| Crystal | Symmetry | Case | Functional | Remark | Result |
|---|---|---|---|---|---|
| amorphous In-Ga-Zn oxide (In:Ga:Zn = 3:2:1) | - | O atom (bonded to 1 Ga and 2 Zn; 3.74 Å from the defect) at an O vacancy holding one H (charge +1; as H on metal; the missing O was bonded to 2 In and 1 Ga; nearest metals In at 1.9 Å, In at 2.1 Å, Ga at 2.7 Å, Ga at 3.1 Å and Ga at 3.4 Å) | HSE06 on r²SCAN geometries | such values missed their lab check; a learned potential made the glass | quadrupole coupling C_Q of ¹⁷O 5.73 MHz |
| magnesium- and titanium-codoped wurtzite GaN, with 8.33% and 8.33% of cation sites occupied, respectively | - | (0001) thin film, in-plane biaxial strain -2%, one Ga40Mg4Ti4N48 quasirandom supercell, homogeneous ferroelectric switching along the path through the planar h-BN-like configuration | HSE06 on r²SCAN+rVV10 geometries | not checked against measurements | switching barrier 571.7 meV per formula unit |
| monoclinic hafnium oxide | P21/c | S_O–S_O, charge 0, on the O site with 3 Hf at 2.04 to 2.14 Å, atom: Hf with 5 O at 2.07 to 2.31 Å and 2 S at 2.39 to 2.43 Å, 2.4 Å from the defect | r²SCAN ΔSCF | such values missed their lab check, which had only other elements; the frozen core may make Hf's shifts 10 to 20% too large | core-level Hf 4f binding-energy shift (relative to the perfect crystal) -0.55 eV; initial-state part of the Hf 4f shift (relative to the perfect crystal) -0.25 eV; final-state (screening) part of the Hf 4f shift (relative to the perfect crystal) -0.30 eV |
| the aqueous conversion of [Ru(C2H8N2)3]³⁺ (octahedral, doublet, ligand bound by 6 amine N) to [Ru(C2H8N2)2(C2H9N2)(OH)]³⁺ (octahedral, doublet, ligand bound by 5 amine N, protonated at amine N) | - | balanced by liquid water; ligand, in any protonation state: ethylenediamine | PBE0-D3(BJ)/SMD//B3LYP-D4 with no outer waters | not checked against measurements | standard Gibbs energy change at 25 °C 28.8 kJ/mol |
| amorphous phase of In-Ga-Zn-O with 1:3:2 cation stoichiometry | - | H atom (of a hydroxyl; nearest O at 0.965 and 2.18 Å; its O has Zn at 2.00 Å (which has 5 O), In at 2.26 Å (4 O)) at interstitial H (charge -1; as a hydroxyl; nearest metals Ga at 2.4 Å, Zn at 2.4 Å, In at 2.7 Å, Ga at 3.0 Å and Ga at 3.0 Å) | LAK on r²SCAN geometries | such values missed their lab check, which had only other elements; a learned potential made the glass; metals trap two of the electrons, and in HSE06 such forms are almost never as stable as charge +1 | quadrupole coupling C_Q of ²H 0.301 MHz; field-gradient asymmetry η 0.02 |
| Al3Sc | Pm-3m | K on Sc's site | RPBE on r²SCAN geometries | not checked against measurements | solution energy (against bulk K and bulk Sc) 4.04 eV |
| interstitial O in amorphous In-Ga-Zn oxide (In:Ga:Zn = 3:1:1) | - | at a site where it rests at charge 0 as a peroxide ion, with O bonded to Zn at 1.99 Å, In at 2.18 Å, and O bonded to In at 2.15 Å, In at 2.24 Å, In at 2.64 Å | HSE06 (relaxed in HSE06) | a learned potential made the glass; not checked against measurements, and a related check on crystals missed; one site in one model | transition level below conduction band (0/-1) -0.01 eV; transition level above valence band (0/-1) 2.25 eV |
| rutile germanium dioxide | - | Cd_Ge, charge 0, spin 1, about D2h symmetry, nucleus: Cd with 6 O at 2.04 to 2.06 Å, part of the defect and with the most spin | r²SCAN on HSE06 geometries | the isotropic part lacks core polarization | isotropic ¹¹¹Cd hyperfine coupling a 289 MHz; axial ¹¹¹Cd hyperfine coupling b (A∥ = a + 2b) 10.1 MHz |
| adsorbate-free Si(100)-p(2×2), buckled dimers | - | etch step COF2(g) → COF (on 2 Si) + F (on 1 Si) (COF2 breaking its C-F bond), surface unit cell of 1.18 nm² | r²SCAN+rVV10 | not checked against measurements; the path starts from an adduct; the saddle covers only a later part of the step | activation barrier (from the adsorbed state) 0.43 eV; transition-state energy (relative to the separated reactants) -1.18 eV |
| a 3-atom W cluster on Mo(110), with half a layer of O in threefold hollows (2×1) | - | lowest form found, including any reaction with the surface | r²SCAN+rVV10 | this method missed its lab check; it reacts with the surface, and a lower structure may well be missing | binding energy per atom against isolated adatoms (positive if bound) 1.24 eV; energy per atom relative to the bulk metal 1.30 eV; binding energy per atom against free atoms (positive if bound) 7.05 eV |
| SiI3-elimination step cyclo[C(CH3)(SiI3)CHCHCHCH]* → (MeCp)* + SiI3* on an Si-terminated HfSi(210) slab (cell axes ordered b < c < a) | - | - | harmonic transition-state theory on RPBE//rev-vdW-DF2 | an adsorbate has partly split; it probably has a faster way to split; further bonds break past the saddle | log10 of the forward rate constant in s⁻¹ (200 °C) 11.3; log10 of the forward rate constant in s⁻¹ (300 °C) 11.7; log10 of the forward rate constant in s⁻¹ (400 °C) 12.0; log10 of the backward rate constant in s⁻¹ (300 °C, per site at unit coverages) -7.5 |
| gas-phase dissociation Te(NH2)(OtBu)⁻ → Te(OtBu)⁻ + NH2 | - | - | ωB97M-V//ωB97X-D3(BJ) | not checked against measurements | dissociation energy at 0 K 1.21 eV |